TS2 for H3O⁺-promoted hydrolytic cleavage of the Si–N bond of SiF3–N(CH3)2, a cluster model of SiCN, in water (3 further explicit waters, etchant at 1 mol/L, associative path; at this point: Si-N breaks and H transfer) was studied in B3LYP-D4/C-PCM, where its distance between the central Si and the leaving N equals 2.862 angstrom and its imaginary frequency (absolute value) equals 198 cm-1. the third intermediate in the aqueous cleavage of the Si-N bond of Si(NH2)(OH)2-NHSiH3 (a cluster model of silicon nitride) by HF2⁻ with NH4⁺ (3 further explicit waters, etchant at 1 mol/L, its parts already together, associative path; at this point: adduct) was studied in B3LYP-D4/C-PCM, where its distance between the central Si and the leaving N equals 2.032 angstrom, its new Si–F bond length equals 1.654 angstrom and its angle between the newly bound group and the leaving group at the reaction center equals 86 °. the third intermediate in the aqueous cleavage of the Si-N bond of SiF2-NH in the ring SiF2NH(SiH2NH)3 (a cluster model of silicon nitride) by HF (3 further explicit waters, etchant at 1 mol/L, associative path; at this point: adduct) was studied in B3LYP-D4/C-PCM, where its distance between the central Si and the leaving N equals 1.988 angstrom, its new Si–O bond length equals 1.873 angstrom and its angle between the newly bound group and the leaving group at the reaction center equals 87 °. the fifth transition state in the aqueous cleavage of the Si-N bond of Si(OSiH3)(NH2)2-NHSiH3 (a cluster model of silicon oxynitride) by HF with H3PO4 (3 further explicit waters, etchant at 1 mol/L, its parts already together, associative path; at this point: Si-N breaks) was studied in B3LYP-D4/C-PCM, where its distance between the central Si and the leaving N equals 3.131 angstrom and its imaginary frequency (absolute value) equals 49 cm-1.